Crystal  Symmetry  Case  Theory  Result
wurtzite ZnO  P63mc  +1.2% biaxial strain in the (10-10) plane  DFT (r2SCAN)  lowest zone-center optical phonon frequency (negative if imaginary) 91.31 1/cm
Al₃NiRu₂  P3̄m1, trigonal  at 5 GPa  HSE12s  lowest zone-center optical phonon frequency (negative if imaginary) 217.5 1/cm
Cu₂FePd  P4mm, tetragonal  +1% uniaxial strain along [100]  MACE-MPA-0 (machine-learned potential)  lowest zone-center optical phonon frequency (negative if imaginary) 107.2 1/cm
AsGa₃N₃Sb  P3m1, trigonal  -  MACE-MPA-0 (machine-learned potential)  lowest zone-center optical phonon frequency (negative if imaginary) -29.52 1/cm
MgCd2S3  P-3m1  -  DFT (PBEsol)  lowest zone-center optical phonon frequency (negative if imaginary) 79.02 1/cm; κ_l,avg (300 K) 2.172 W/mK; lattice thermal conductivity perpendicular to the c axis at room temperature 2.233 W/mK; κ_L along the c axis at room temperature 2.050 W/mK; κ_l,avg (300 K, no isotope scattering) 2.180 W/mK
Ta2NbV3Mn6  Cmmm  +3% biaxial strain in the (010) plane  DFT (r2SCAN)  lowest zone-center optical phonon frequency (negative if imaginary) 113.0 1/cm
BaVAsO6  P312  -  DFT (PBEsol)  lowest zone-center optical phonon frequency (negative if imaginary) -86.98 1/cm; ε_∞ (isotropic average) 4.813; polarization-averaged long-wavelength refractive index 2.194
ordered LuI₀.₅Cl₀.₅Br₂  P1, triclinic  -  r2SCAN+D3(BJ)  lowest zone-center optical phonon frequency (negative if imaginary) 42.17 1/cm
ZrTaC  C2/m  -  PET-OMAD-S (machine-learned potential)  lowest zone-center optical phonon frequency (negative if imaginary) 121.0 1/cm
YbPd2Si2  I4/mmm  -  MACE-MPA-0 (machine-learned potential)  lowest zone-center optical phonon frequency (negative if imaginary) 88.89 1/cm
CuNi₃Ti₄  Pmmm, orthorhombic  -  DFT (PBEsol)  lowest zone-center optical phonon frequency (negative if imaginary) -75.17 1/cm
GeHf₂Te₃  P3̄m1, trigonal  -  DFT (r2SCAN)  lowest zone-center optical phonon frequency (negative if imaginary) -37.37 1/cm